BaCdAsF (space group P4/nmm), on the lattice of BaCdSbF | PBE | electron effective mass 0.23 m_e
ZnMg2O3 (space group P-3m1, no. 164), +1.2% isotropic strain within the (0001) plane | LDA | electron effective mass 0.32 m_e